At the r²SCAN+rVV10 level, cubic LiZn (111) grown on HfO2 (010) [Pbca] shows a closest atomic contact across the interface of 1.80 angstrom and a dipole potential step across the interface of -0.62 eV.
At the r²SCAN+rVV10 level, hexagonal Nb5N6 (0001) grown on orthorhombic GeF2 (101) shows a closest atomic contact across the interface of 1.97 angstrom and a dipole potential step across the interface of -0.40 eV.
At the r²SCAN+rVV10 level, SiO2 (101) [P41212] grown on trigonal AlPO4 (0001) shows a closest atomic contact across the interface of 1.61 angstrom and a dipole potential step across the interface of -2.23 eV.
At the r²SCAN+rVV10 level, cubic ErSb (100) grown on orthorhombic RbO (001) shows a closest atomic contact across the interface of 3.74 angstrom and a dipole potential step across the interface of 2.82 eV.
According to r²SCAN+rVV10, tetragonal NbPd3 (001) grown on cubic AlAs (110) has a closest atomic contact across the interface of 2.36 angstrom and a dipole potential step across the interface of 0.54 eV.
According to r²SCAN+rVV10, Fd-3m LiGa(110) on Pnma Ca2Si(011) has a closest atomic contact across the interface of 2.44 angstrom and a dipole potential step across the interface of 1.21 eV.
According to r²SCAN+rVV10, P-3m1 CaZn2P2(0001) on P41212 SiO2(001) has a closest atomic contact across the interface of 1.85 angstrom.
At the r²SCAN+rVV10 level, cubic Ni (100) grown on orthorhombic SiS2 (010) shows a closest atomic contact across the interface of 2.19 angstrom and a dipole potential step across the interface of -0.40 eV.